We ran ωB97M-V with measured sublimation enthalpies on the reaction RuCl2(CO)3(g) + 3/2 O2(g) → Ru(s) + 3 CO2(g) + Cl2(g) (remark: this method missed its lab check) and found that its reaction enthalpy ΔH at T = 298 K is -6.13 eV.
When the reaction Mo(PhEt)2(g) + 2 chd(g) → Mo(s) + 2 cyclo[C(CHCH2)CHCHCHCHCH](g) + 2 cyclo[CH2CH2CH2CH2CHCH](g) (PhEt: ethylbenzene, chd: 1,3-cyclohexadiene) is calculated with ωB97M-V with measured sublimation enthalpies (remark: this method missed its lab check), the reaction enthalpy ΔH at T = 298 K is -1.84 eV.
We ran ωB97M-V with measured sublimation enthalpies on the reaction Ir(MeCp)(cod)(g) + 5 HCHO(g) → Ir(s) + 19/6 cyclo[C(CH2)CHCHCHCH](g) + 5 H2O(g) (cod: 1,5-cyclooctadiene) (remark: this method missed its lab check) and found that its reaction enthalpy ΔH at T = 298 K is -1.34 eV.